Computed values

According to r2SCAN, wurtz-stannite Cu2CdSiSe4 has a slope of Eg versus pressure of 60.4 meV/GPa, a calculated derivative of the band gap with respect to ln V of -3.99 eV, a calculated derivative of the smallest direct gap with respect to ln V of -3.99 eV and a modulus of hydrostatic compression of 66.2 GPa.

According to r2SCAN shifted to the HSE06 gap, monoclinic Sm2MoO6 has a refractive index in the long-wavelength limit of 2.13, an electronic contribution to the dielectric constant of 4.54, a n at 589 nm of 2.19, a zero-frequency electronic birefringence Δn(0) of 0.094, a 589 nm birefringence of 0.108 and a Vd of 25.

At the r2SCAN+rVV10 level, Ca2PbHgCl8 (space group P2/m) shows a mean Bader basin volume V_Bader of Ca of 13.3 Å3, a mean Bader basin volume V_Bader of Pb of 24.1 Å3, a mean Bader basin volume V_Bader of Hg of 19.8 Å3 and a mean Bader basin volume V_Bader of Cl of 32.7 Å3.

According to r2SCAN, Zr5CuSn3 (space group P63/mcm) has a mean Bader basin volume V_Bader of Zr of 16.7 Å3, a mean Bader basin volume V_Bader of Cu of 18.7 Å3 and a mean Bader basin volume V_Bader of Sn of 29.3 Å3.

At the r2SCAN level, La8RhGe5 (space group I-4) shows a formation energy from the elements of -0.90 eV per atom.

At the r2SCAN+rVV10 level, SrLaBi (space group I4/mmm) shows a volume scaling exponent of the magnetic moment of 1.25 and a modulus of hydrostatic compression of 35.5 GPa.

According to r2SCAN+rVV10, CaHI2 (space group C2/m) has a mean Bader basin volume V_Bader of Ca of 14.6 Å3, a mean Bader basin volume V_Bader of H of 8.2 Å3 and a mean Bader basin volume V_Bader of I of 54.0 Å3.

At the r2SCAN+rVV10 level, Ba6Sb2PN (space group P21/c) shows a P 3p orbital occupancy per atom of 4.9, an occupied P 3p band center relative to the valence band maximum of -0.88 eV, a N 2p orbital occupancy per atom of 4.8 and an occupied N 2p band center relative to the valence band maximum of -0.90 eV.